{"formula": "triclinic B4 Cu4 Se7 Te1", "sg": "P1, #1", "case": "gap: HSE06, wavelength: 450, period: 100, width: 30, height: 150", "xc": "r2SCAN with the gap of HSE06, with independent particles", "real part of the film's complex refractive index at 450 nm": 3.35, "film extinction coefficient at 450 nm": 0.01}